Simulation summary

compound; space group; method; remark; highest optical phonon frequency at Γ [1/cm]
TlPbI3; R-3; HISS; without LO-TO splitting; 97